Calculations on Mo in place of Sc at the Σ11 (113)[1-10] symmetric tilt boundary of an L1_2 Al3Sc bicrystal (one solute per 1.11 nm² of GB, occupying the Sc site that is most compressed) with r2SCAN meta-GGA (remark: not checked against measurements) yield an impurity segregation energy with respect to a substitutional lattice site in bulk Al3Sc (negative if bound) of -0.21 eV.

Calculations on Ru(dmbd)(CO)3 adsorbed on Ru(10-15) (dmbd: 2,3-dimethylbutadiene) with rev-vdW-DF2 (remark: this method missed its lab check) yield an adsorption energy E_ads (negative = bound) of -4.85 eV and a reaction energy to form it from solid ruthenium and gaseous CH4, H2O and H2 of 6.35 eV.

Calculations on perovskite SrZrO3:Sn (2 Sn_Zr per 8 f.u.) (single-domain crystal at 0 K modeled by one zero-stress SQS, strain held fixed, space group P21/m, pseudocubic lattice constants a ≤ b ≤ c) with GGA-PBEsol (remark: the same calculation in r2SCAN+rVV10 missed its lab check) yield a minimum principal static relative permittivity of 26.1, a middle eigenvalue of the static dielectric tensor of 29.8 and a maximum principal static relative permittivity of 32.9.

Calculations on CH3CH(CH3)OH* → CH3C(CH3)OH* + H* on Rh(111) at a MeCp precoverage of 1.9 nm⁻² (lateral cell area: 1.57 nm²) with optB88-vdW//rev-vdW-DF2 (remark: the same calculation in rev-vdW-DF2 missed its lab check on clean surfaces' barriers) yield an activation energy from the adsorbed reactant of 0.89 eV.

Calculations on Ta migration by the vacancy mechanism in rutile GeO2 (space group P42/mnm) (path: the lowest for long-range travel along one line, on Ge's site, paired with a vacancy of Ge, charge -3) with r2SCAN meta-GGA (remark: not checked against measurements) yield a lowest eigenvalue of the saddle-point elastic dipole tensor relative to the orientation-averaged ground state (positive for lattice expansion) of 2.7 eV, a second-largest eigenvalue of the migration dipole tensor P_sad − ⟨Pgs⟩, ground state averaged over its orientations, positive sign for dilation of 15.1 eV and a highest principal value of the activation elastic dipole tensor (saddle point minus orientation-averaged ground state, positive for expansion) of 17.0 eV.

Calculations on an O atom (bonded to 1 In, 1 Ga and 2 Zn; to 1 Ga and 2 Zn without the defect; 3.26 Å from the defect) at interstitial H (charge +1; as a hydroxyl; nearest metals Zn at 2.4 Å, Zn at 2.4 Å, Zn at 2.7 Å, In at 2.8 Å and Ga at 2.9 Å) in low-density a-InGaZnO4 model with ρ = 5.24 g·cm⁻³ with r2SCAN meta-GGA (remark: such values missed their lab check; a learned potential made the glass; includes a lasting rearrangement of the glass) yield an electric quadrupole coupling constant C_Q of the O-17 nucleus of 1.62 MHz and an asymmetry parameter of the nuclear quadrupole interaction of 0.40.

With r2SCAN on HSE06 geometries, we obtain for a complex of a Ti atom occupying a Hf lattice site and a Zr atom occupying a Hf lattice site (TiHf–ZrHf) in monoclinic hafnium oxide (space group No. 14) (charge +1, spin 1/2, about C1 symmetry, nucleus: Ti with 7 O at 1.88 to 2.24 Å, part of the defect, 2.06 Å from the atom with the most spin) a net unpaired spin inside the atomic Voronoi polyhedron of -0.035 electrons.

With r2SCAN ΔSCF on r2SCAN+rVV10 geometries, we obtain for a Si atom (in a molecule with no bond to the surface; bonded to 3 O and C) of intact adsorbed (3-aminopropyl)triethoxysilane on β-Si3N4(0001) slab terminated by 6.0 NH2 and 6.0 NH per square nanometer of surface (areal coverage of 0.67 per square nanometer) (remark: not checked against measurements) a core-level Si 2p3/2 binding-energy shift (relative to Si bonded to 3 O and C in gaseous APTES) of -0.57 eV, an initial-state part of the Si 2p3/2 shift (relative to Si bonded to 3 O and C in gaseous APTES) of 0.17 eV and a final-state (screening) part of the Si 2p3/2 shift (relative to Si bonded to 3 O and C in gaseous APTES) of -0.74 eV.

Calculations on a complex of an As atom occupying a Si lattice site and a Mg atom occupying a Si lattice site (AsSi–MgSi) in 4H-silicon carbide (4H polytype, charge +1, spin 1, on the hexagonal site of Si and the quasi-cubic site of Si, about Cs symmetry, nucleus: As with 4 C at 1.87 to 1.94 Å, part of the defect, 5.0 Å from the atom with the most spin) with HSE06 hybrid DFT yield a quadrupole coupling constant e²qQ/h of ⁷⁵As of -35.0 MHz, a nuclear quadrupole coupling asymmetry η of 0.11, a net unpaired spin inside the atomic Voronoi polyhedron of 0.001 electrons and a p-orbital spin population in the atom's PAW sphere of 0.001 electrons.

Calculations on an O atom (of a hydroxyl; neighbours Zn at 2.06 Å (which has 4 O), In at 2.08 Å (5 O), Zn at 2.26 Å (5 O); H at 1.039 Å; 1.04 Å from the defect) at an O vacancy holding two H (charge +2; as one H on metal and a hydroxyl; the missing O was bonded to 3 In and 1 Zn; nearest metals In at 2.0 Å, Zn at 2.3 Å, In at 2.4 Å, In at 2.8 Å and Zn at 2.8 Å) in amorphous indium gallium zinc oxide with an atomic ratio of In:Ga:Zn = 2:1:3 with r2SCAN ΔSCF (remark: a learned potential made the glass; without the cell's charged background, about 0.2 eV higher per unit of positive charge) yield an O 1s XPS binding energy shift vs. the mean over O atoms in the defect-free film of 1.10 eV.

With RPBE on r2SCAN geometries, we obtain for Au impurity in Ni3Si (trinickel silicide) (space group No. 221) (element-rich limits at μi = μi(pure element) or where a vacancy formation energy reaches zero, other compounds neglected) (remark: not checked against measurements) a Ni-rich equilibrium activation enthalpy of interstitial diffusion, with its most stable site as the zero of energy of 4.42 eV and a Si-rich equilibrium activation enthalpy of interstitial diffusion, with its most stable site as the zero of energy of 4.78 eV.

With HSE06 on r2SCAN geometries, we obtain for an O atom (bonded to 3 Ga; 3.53 Å from the defect) at interstitial H (charge -1; as a hydroxyl; nearest metals Ga at 2.3 Å, Zn at 2.6 Å, Zn at 2.7 Å, Ga at 2.7 Å and Ga at 3.4 Å) in amorphous gallium zinc oxide with an atomic Ga:Zn ratio of 1:5 (remark: such values missed their lab check; a learned potential made the glass; metals trap two of the electrons, and in HSE06 such forms are almost never as stable as charge +1) an electric quadrupole coupling constant C_Q of the O-17 nucleus of 5.25 MHz.

With r2SCAN meta-GGA, we obtain for an Zr atom inserted into amorphous Ni50Ta50 (relaxed from the largest voids, site-averaged) (remark: a learned potential made the glass) a q_Bader(Zr) at the energy minimum of 1.22 e, a Zr Bader volume at the local minimum of 13.6 Å3, a Zr magmom, relaxed site of 0 Bohr magnetons and a nearest-neighbor distance of Zr in the relaxed structure of 2.52 Å.

With HSE06 on r2SCAN+rVV10 geometries, we obtain for t-Hf0.5Zr0.5O2:La (P42/nmc) with 12.5% La on the cation sublattice and 3.12% charge-compensating V_O on the O sublattice (in-plane cell vectors of the polar phase's (001) plane scaled by 0% biaxial strain, own orientation of lowest energy, one special quasi-random Hf14Zr14La4O62 cell) (remark: the same calculation in r2SCAN+rVV10 missed its lab check; the tetragonal cell is distorted, and is tetragonal only on average) a total energy difference with respect to the Pca2_1 ferroelectric film of -14.4 meV per formula unit.

Calculations on gaseous BCl2(dmae) (name: dichloro(2-dimethylaminoethoxy)borane) with G0W0@ωB97X-D3(BJ)//ωB97X-D3(BJ) (remark: not checked against measurements) yield an ionisation energy of occupied level 25, counted from the highest, degenerate levels grouped of 31.9 eV.

With rev-vdW-DF2 on r2SCAN+rVV10 geometries, we obtain for one N2 molecule in amorphous Sc2O3 (at one cell's bottleneck, in a ring of 4 Sc and 4 O atoms, centred 1.6 Å from the nearest atom of the undisturbed glass, closest contact N to O 2.10 Å) (remark: not checked against measurements; a learned potential made the glass; bonds of the glass change; for the intact gas, which may also react with the glass; a lower path may be missing) an activation energy for permeation, from the gas phase to the top of the easiest path through the glass of 5.39 eV and a diffusion energy barrier ΔE_diff (top of the easiest pathway through the glass, with the lowest-energy site as zero) of 3.22 eV.

With transition-state theory with Eckart tunneling on ωB97M-V//ωB97X-D3(BJ), we obtain for the gas-phase insertion WF6 + SiHCl → W(SiHClF)F5 (remark: this method missed its lab check on rates; may be far slower at low pressure) a log10 of the per-collision reaction probability at 100 °C in the high-pressure limit of -8.1, a log10 of the per-collision reaction probability at 200 °C in the high-pressure limit of -7.3, a log10 of the per-collision reaction probability at 300 °C in the high-pressure limit of -6.8 and a log10 of the per-collision reaction probability at 400 °C in the high-pressure limit of -6.4.

With GGA-PBEsol, we obtain for Ru randomly substituted for Ta in Ta2N (ditantalum nitride) (space group No. 164) (defect-to-lattice-site ratio 12.1:100, corresponding to 18% of the tantalum positions) a typical Ru–Ru nearest-neighbor distance of 2.85 Å, a typical shortest Ru–N distance for each Ru atom of 2.16 Å, a typical shortest Ru–Ta distance for each Ru atom of 2.58 Å, a typical N–N nearest-neighbor distance of 2.96 Å, a typical shortest N–Ta distance for each N atom of 2.11 Å and a typical Ta–Ta nearest-neighbor distance of 2.92 Å.

Calculations on an ordered monolayer of the alkene C13H24 (Si-H* + R-CH=CH2 → Si-CH2CH2R*, R = undec-10-enyl) on Si(111):H (1 H per topmost Si) with BEEF-vdW on rev-vdW-DF2 geometries (remark: not checked against measurements; a small difference, which magnifies errors) yield a differential reaction energy per molecule from 3.13 to 3.91 molecules/nm² (negative = favorable) of -2.0 eV and a differential reaction energy per molecule from 3.91 to 5.21 molecules/nm² (negative = favorable) of 2.2 eV.

With ωB97X-D3(BJ), we obtain for gaseous Cu(nacnac)(SMe2)⁻ (doublet, in loosely held pieces, anion of: (dimethyl sulfide)(N,N'-dimethyl-2,4-pentanediiminato)copper) (remark: the ion is at best metastable) a vibrational zero-point energy of 7.369 eV.

With HSE06 on r2SCAN geometries, we obtain for a Ga atom (bonded to 4 O; 2.81 Å from the defect) at an O vacancy (charge +2; the missing O was bonded to 2 Ga and 1 Zn; nearest metals Zn at 2.4 Å, Ga at 2.5 Å, Ga at 2.8 Å, Ga at 2.9 Å and Zn at 3.3 Å) in amorphous gallium zinc oxide with an atomic Ga:Zn ratio of 2:1 (remark: such values missed their lab check; a learned potential made the glass) a ⁷¹Ga quadrupole coupling C_Q (eQV_zz/h) of 18.5 MHz.

Calculations on the reaction Hf(N(CH3)2)2(NH2)(Cp)* → Hf(N(CH3)2)(NH2)(Cp)* + N(CH3)2* on Hf/N-terminated HfN(100) with rev-vdW-DF2 (remark: this method puts whole depositions too far uphill) yield a ΔE_rxn (species adsorbed separately) of -0.20 eV.

Calculations on an H atom (of a hydroxyl; nearest O at 0.972 and 2.17 Å; its O has Zn at 2.06 Å (which has 4 O), In at 2.21 Å (5 O), In at 2.46 Å (6 O)) at an O vacancy holding two H (charge +2; as one H on metal and a hydroxyl; the missing O was bonded to 3 In; nearest metals In at 2.0 Å, In at 2.1 Å, In at 2.3 Å, Zn at 3.4 Å and In at 3.6 Å) in amorphous indium zinc oxide with an atomic In:Zn ratio of 5:1 with LAK on r2SCAN geometries (remark: such values missed their lab check, which had only other elements; a learned potential made the glass) yield a ²H quadrupole coupling C_Q (eQV_zz/h) of 0.281 MHz and an asymmetry parameter of the nuclear quadrupole interaction of 0.06.

Calculations on the reaction O-H* + GaMe2(OiPr) → O-GaMe(OiPr)* + CH4 (first ligand exchange) on hydroxylated β-Ga2O3(010) surface (5.8 terminal OH nm⁻², 5.8 bridging OH nm⁻²) (lateral cell area of 1.37 nm²) with r2SCAN+rVV10 (remark: not checked against measurements) yield a ΔE_ads before reaction (negative if bound) of -2.03 eV and an energy of the separated products relative to the separated reactants, at the best site found of -2.85 eV.

Calculations on a Ga atom (bonded to 4 O; to 5 O without the defect; 2.92 Å from the defect) at an O vacancy holding two H (charge +2; as one H on metal and a hydroxyl; the missing O was bonded to 1 In, 1 Ga and 1 Zn; nearest metals Ga at 2.0 Å, In at 2.2 Å, Zn at 2.2 Å, Ga at 3.2 Å and Ga at 3.8 Å) in amorphous indium gallium zinc oxide with an atomic ratio of In:Ga:Zn = 1:4:1 with HSE06 on r2SCAN geometries (remark: such values missed their lab check; a learned potential made the glass) yield a ⁷¹Ga quadrupole coupling C_Q (eQV_zz/h) of 34.7 MHz.

With rev-vdW-DF2, we obtain for the band of the Si-O stretch of OH bonded to Si (mixed with the bend of OH bonded to Si; motion of the slab's own bonds; 6 modes per cell) at the reacting site before the step O-H* + Mo(NMe2)4 → O-Mo(NMe2)3* + HNMe2 on Q³ α-cristobalite SiO2(101) surface (4.9 SiOH nm⁻²) (A_cell = 1.6 nm²) (remark: such values missed their lab check in r2SCAN+rVV10) an intensity-weighted ⟨ν̃_harm⟩ of 894 cm⁻¹.

Calculations on randomly placed F atoms on Ir sites in Ir (space group Fm-3m) (2.9 per 100 lattice sites) with r2SCAN on PBEsol geometries (remark: many defects may have changed form on relaxing; not fully relaxed) yield an approximate Ir share of the projected DOS at the Fermi level of 99 % and an approximate F share of the projected DOS at the Fermi level of 1 %.

Calculations on the recoil ejection of ZnF from the surface of rearranged form of fluorinated wurtzite ZnO(10-10), with F (kick along the outward normal to the group ZnF as a whole with ligands that it shared with its neighbours, which has 3 Zn-F, 1 Zn-O and 1 F-Zn bonds to the surface and whose Zn lies 1.34 Å below the highest atom, 1.34 nm² cell at 0 K, one trajectory after a recoil of 6.119 eV, the departing fragment being the kicked atoms with any ligands that hung on them, less any that have broken away) with r2SCAN molecular dynamics (remark: may be off, as the trajectory didn't conserve energy well) yield a M_frag (atomic spheres) at 15.28 fs of 0.00 Bohr magnetons, a M_frag (atomic spheres) at 32.36 fs of 0.00 Bohr magnetons, a M_frag (atomic spheres) at 53.36 fs of 0.00 Bohr magnetons, a M_frag (atomic spheres) at 74.36 fs of 0.00 Bohr magnetons, a M_frag (atomic spheres) at 104.36 fs of 0.00 Bohr magnetons and a M_frag (atomic spheres) at 146.36 fs of 0.00 Bohr magnetons.

Calculations on the I_Si defect 5.1 Å beneath the Si/Ti-terminated (0001) surface of Ti5Si3 with rev-vdW-DF2 (remark: this method missed its lab check on pure metals; run without spin, though it may be magnetic) yield an E_f(I_Si) vs. HI(g) − 0.5 H2(g) and solid Si of 2.23 eV.

With r2SCAN with HSE06 band edges, we obtain for a Li atom occupying an Al lattice site (LiAl) in rhombohedral perovskite lanthanum aluminate (growth conditions chosen to minimise the dopant's formation energy, chemical potentials of -2.47 eV (Li) and -7.22 eV (Al) referenced to the elements) (remark: not checked against measurements) a charge-state 0 formation energy (EF at the VB maximum) of 3.27 eV, a charge-state -2 formation energy (EF at the VB maximum) of 4.56 eV and a formation energy ΔEf with the Fermi level at the center of the bandgap of -0.76 eV.

Calculations on cubic BN (F-43m) with Si on 6.25% of the B sites (5.3×10²¹ cm⁻³) (periodic array of neutral dopants, at the undoped r2SCAN lattice, no spin-orbit coupling) with HSE06 on r2SCAN geometries (remark: not checked against measurements) yield a Fermi-surface band velocity as a fraction of the undoped band's, corrected for folding by the dopant superlattice of 1.06, a Bloch character of the unfolded band at the Fermi energy of 95 %, a site-projected band weight on Si (Fermi surface) of 13 % and a site-projected band weight at the Fermi surface (replaced atom, before doping) of 4.0 %.

Calculations on the surface reaction SiCHCH2* → CH2CH* + Si* over η2-CuAl(001) (Al/Cu termination, b < c < a setting) with rev-vdW-DF2 (remark: this method missed its lab check) yield an activation energy from the adsorbed reactant of 0.54 eV.